| crystal | symmetry | theory | result |
|---|---|---|---|
| Ag3Ba2Ge4In | P-4m2 | r2SCAN | unscreened free-carrier plasma energy ħω_p 3.96 eV; minimum unscreened ħω_p over polarizations 2.27 eV; lowest volume plasmon energy Ep 11.75 eV; αs (opaque sample) 45 %; visible light transmittance of a 10 nm film 30 %; hyperbolic bandwidth 0.00 eV |
| At3Cl3Ti2 | P-62m | r2SCAN+rVV10 | Ti-site Vzz -7.85 ×10²¹ V/m²; titanium electric field gradient (EFG) asymmetry parameter 0.02; absolute value of eQV_zz/h at the titanium nucleus 46.9 MHz; frequency of the uppermost Ti NQR line 10.0 MHz; At-site Vzz 48.0 ×10²¹ V/m²; astatine electric field gradient (EFG) asymmetry parameter 0.83 |